Simulation summary

Within DFT (PBEsol), ZnCdSeTe (Cc, no. 9) is found to have a computed electronic band gap of 0.74 eV.
Within OFR2, Pt2BaAs (I-42d, no. 122) (-1% uniaxial strain along [110]) is found to have a computed electronic band gap of 0.00 eV.
PdS2Cl6 (P-1, no. 2) (at 3 GPa) was studied in HSE12, where its computed electronic band gap equals 3.23 eV.
Within HSEsol, V4ReCu3As4 (I4mm) is found to have a computed electronic band gap of 0.00 eV.
fluorite-type PtAl2 (Fm-3m) (+2.4% uniaxial strain along [111], other dimensions held) was studied in HSE06 hybrid DFT, where its computed electronic band gap equals 0.00 eV. Experimentally, unstrained PtAl2 (Fm-3m) has a band gap of 0 eV (a metal, no gap).
Ca3Cd2Sb4 (C2/m) was studied in r2SCAN meta-GGA, where its computed electronic band gap equals 0.00 eV.
Within rev-vdW-DF2, AlCu2Pt (P2/m, no. 10) is found to have a computed electronic band gap of 0.00 eV.
Ca2H3Br (P-3m1, no. 164) was studied in DFT (PBEsol), where its computed electronic band gap equals 1.38 eV.